optB88-vdW run on tetragonal Ir2Zn2B in P4/mbm finished: density of states N(E) averaged over approximately E_F ± 0.4 eV = 0.317 states/eV per atom
DFT-LDA run on rhombohedral CuAl3 in R-3m, (11-20)-oriented surface, 7.0 Å film (remark: doubtful: it includes the strain energy of another functional's geometry) finished: surface energy per unit area = 1.32 J/m²
HSE run on Nb2Cu, slab cut parallel to the (101) plane, about 8 Å thick finished: electron work function = 4.05 eV
MACE-MPA-0 (machine-learned potential) run on rhombohedral Sc4Tl3InSe8 in R-3m finished: G_Hill = 24.39 GPa, Hill Young's modulus E_H = 60.32 GPa, C11 = 72.87 GPa, C12 = 16.43 GPa, C13 = 23.31 GPa, C33 = 71.98 GPa
HSE run on hexagonal SrCaPd4In2 in P-6m2 finished: density of states N(E) averaged over approximately E_F ± 0.4 eV = 0.396 states/eV per atom
HSE run on tetragonal Y3Au2Ga in P4/mmm finished: density of states N(E) averaged over approximately E_F ± 0.4 eV = 0.441 states/eV per atom, G_Hill = 38.26 GPa, Hill Young's modulus E_H = 98.96 GPa, C11 = 121.0 GPa, C12 = 56.00 GPa, C13 = 60.28 GPa
r²SCAN+rVV10 run on tetragonal Co4AgAl5 in P4/mmm finished: enthalpy of formation = -0.43 eV per atom
sX-LDA run on PtSTe in P21/m, neutral S-on-Pt antisite, 24-atom cell finished: density of states N(E) averaged over approximately E_F ± 0.4 eV = 0.247 states/eV per atom
r²SCAN+D4 run on LuS2 in C2/m finished: reciprocal of the direction-averaged inverse hole effective mass = 0.828 m_e
r²SCAN run on In3Al2Sb5 in R3m, (11-20) surface, 6.8 Å film finished: calculated lowest direct bandgap = 0.679 eV
DFT-LDA run on orthorhombic TiMnGe in Ima2, Hf-on-Ti substitution (HfTi) (11-fold site), 1 in 12 finished: density of states N(E) averaged over approximately E_F ± 0.4 eV = 0.799 states/eV per atom, spin polarization near the Fermi level = -31.42 %, total magnetic moment per cell = 13.4 μ_B, maximum local spin moment = 1.769 μ_B
HSE run on SrSe3 in P-421m finished: lowest photon energy hν with α ≥ 10 μm⁻¹ = 2.901 eV, R(589 nm) = 25.55 %, 589 nm refractive index = 3.044, imaginary refractive index (589 nm) = 0.019, 193 nm refractive index = 2.086, imaginary refractive index (193 nm) = 1.704
GGA-PBEsol run on rhombohedral SrMg2Rh in R3m finished: mean atomic volume = 25.1 Å³/atom
MS2 run on tetragonal CaYSe2 in P4/mmm, S-on-Se substitution (SSe) (next to 4 Ca and 2 Y), 25% S finished: density of states N(E) averaged over approximately E_F ± 0.4 eV = 0.301 states/eV per atom
r²SCAN+D3(BJ) run on tetragonal tantalum phosphide (TaP) in I41md finished: calculated electronic gap between occupied and empty levels = 0.000 eV
SCAN+rVV10 run on Zr2PdNiGe4 in Pm finished: density of states N(E) averaged over approximately E_F ± 0.4 eV = 0.369 states/eV per atom
r²SCAN run on tetragonal Ba2SmCu3O6 in P4/mmm finished: mean atomic volume = 14.9 Å³/atom
r²SCAN+D3(BJ) run on monoclinic rhodium(III) bromide (RhBr3) in C2/m, 2D form, 2 layers (remark: doubtful) finished: m_e* = 3.25 m_e
vdW-DF2 run on monoclinic NbMoWSe6 in Cm (remark: doubtful: it includes the strain energy of another functional's geometry) finished: enthalpy of formation = -0.45 eV per atom
r²SCAN run on orthorhombic Cu2ZnSnO4 in Pmm2, Ga-on-Zn substitution (GaZn), 1 in 4 (remark: doubtful: it includes the strain energy of another functional's geometry) finished: substitution energy E_sub = -0.40 eV
HSE run on MoRu7 in P-6m2, (11-20) surface, 5.4 Å film finished: electron work function = 4.47 eV
DFT-LDA run on monoclinic Ca6Pd5 in C2/m, Cu-on-Pd substitution (CuPd) (site 1 of 3), 1 in 15 finished: density of states N(E) averaged over approximately E_F ± 0.4 eV = 0.402 states/eV per atom
rev-vdW-DF2 run on SnZn2HgS4 in P-42m finished: enthalpy of formation = -0.49 eV per atom
MS-B86bl run on monoclinic Ga7AlAs2Sb6 in Pm, neutral vacant Sb site (VSb) (site 2 of 6), 32-atom cell finished: calculated electronic gap between occupied and empty levels = 0.000 eV
SOGGA run on TaNi7As2 in I4/mmm (remark: doubtful: it includes the strain energy of another functional's geometry) finished: enthalpy of formation = -0.27 eV per atom
r²SCAN+D3(BJ) run on MgV2Ga4 in I4/mmm, Ta substituting for V, 1 in 8 (remark: doubtful: the cells may be in different spin or electronic states, so their differences needn't come from the stated change) finished: density of states N(E) averaged over approximately E_F ± 0.4 eV = 0.262 states/eV per atom
HSE run on La3CrAlS7 in P63, neutral La vacancy, 24-atom cell, from the pure elements (remark: doubtful: it includes the strain energy of another functional's geometry) finished: E_f = 7.31 eV
DFT-LDA run on Sc4Ru3Si, slab cut parallel to the (110) plane, about 9 Å thick (on the ordered crystal's own axes), with Ir for the outermost Ru finished: electron work function = 4.43 eV
r²SCANh run on orthorhombic GeSi7 in Pmn21 finished: calculated widest band gap in the vicinity of the Fermi level = 1.188 eV, calculated electronic gap between occupied and empty levels = 1.188 eV
WC run on rhombohedral cesium dibromoiodide (CsIBr2) in R-3m, (11-20)-oriented surface, 16.1 Å film (remark: doubtful: it includes the strain energy of another functional's geometry) finished: surface energy per unit area = 0.06 J/m²
GGA-PBEsol run on Pb3SnSe4 in C2/m, (010) surface, 6.4 Å film finished: electron work function = 3.99 eV
HSE run on tetragonal RhPt3 in I4/mmm, (100)-oriented surface, 7.8 Å film finished: electron work function = 5.55 eV